DFT results

[r2SCAN meta-GGA] monoclinic FePdPt [C2/c, no. 15]: Fe-projected spin moment magnitude from a calculation with spin-orbit coupling = 3.39 Bohr magnetons, Pd-projected spin moment magnitude from a calculation with spin-orbit coupling = 0.27 Bohr magnetons, Pt-projected spin moment magnitude from a calculation with spin-orbit coupling = 0.33 Bohr magnetons, total m_s (with SOC) = 3.83 μB per formula unit
[r2SCAN meta-GGA] orthorhombic Zr3Co3Ga [Cmcm, no. 63]: minimum Co–Co interatomic distance = 2.34 Å, nearest-neighbour Co–Ga distance = 2.45 Å, nearest-neighbour Zr–Co distance = 2.47 Å
[r²SCAN+U] HgFePuO6 [P-31c]: magnetization M = 0.67 μB/atom
[r2SCAN meta-GGA] Ta8NbW2 [C2/m]: spectral width of the hyperbolic regime = 0.00 eV, average interband ε₂ between 800 and 2500 nm = 35
[r²SCAN+U] SrAmVO4 [I4mm]: 400–700 nm absorption cross section per volume of a sphere in water in the small-particle limit = 1.7 μm²/μm³, 700–1350 nm absorption cross section per volume of a sphere in water in the small-particle limit = 20 μm²/μm³
[r2SCAN meta-GGA] trigonal Ni2ZnGa2 [P-3m1, no. 164]: real dielectric function ε_1(633 nm) = -1.7, imaginary permittivity ε″ at 633 nm = 10
[r2SCAN meta-GGA] monoclinic LaMoO4Cl (lanthanum chloride molybdate) [P21/c, no. 14]: effective electron mass in the c direction = 1.8 m₀, electron effective mass along b = 3.8 m₀
[r²SCAN+rVV10] tetragonal Ba3EuI8 [I4/mmm, no. 139]: E_form = -1.99 eV atom⁻¹
[r2SCAN meta-GGA] trigonal Y2Rh3PdIn2 [P3m1, no. 156]: E_form = -0.74 eV atom⁻¹
[r²SCAN+U] monoclinic Tl2MgVCl6 [P21/c, no. 14]: E_hull = 21 meV per atom, density ρ = 4.71 g/cm3, formation energy E_f calculated with spin–orbit coupling (SOC) = -1.561 eV atom⁻¹
[HSE06 hybrid DFT] Rb2Tl2Te2Se [C2/m]: bandgap calculated with spin–orbit coupling (SOC) = 0.08 eV
[r2SCAN meta-GGA] orthorhombic SrGdAl3O7 [Cmm2, no. 35]: magnitude of the Gd quadrupole coupling constant = 804 MHz, highest Gd NQR frequency = 410 MHz
[r2SCAN meta-GGA] orthorhombic Fe2CoRhP2 [Pmc21, no. 26]: average Bader volume per Fe atom = 9.7 Å³, average Bader volume per Co atom = 9.6 Å³, average Bader volume per Rh atom = 14.0 Å³, average Bader volume per P atom = 12.6 Å³
[r2SCAN meta-GGA] tetragonal La5Rh2Ag [I4/mcm, no. 140]: ρλ along the worst axis = 25.9 ×10⁻¹⁶ Ω m², current spin polarization = -4 %
[r²SCAN+rVV10] tetragonal Ba2Bi [I4/mmm, no. 139]: N(E_F) including spin-orbit coupling = 0.41 per eV per atom
[r2SCAN meta-GGA] tetragonal Sr4CaAu2O8 [I4/mmm, no. 139]: m*_DOS (electrons) = 0.83 m₀, effective density of states at the conduction band edge at 300 K = 1.9e+19 cm⁻³, ΔE to next CB = 1.17 eV, valence-band hole effective mass = 1.8 m₀, valence-band density-of-states effective mass = 1.8 m₀, hole effective density of states (Nv) at 300 K = 6e+19 cm⁻³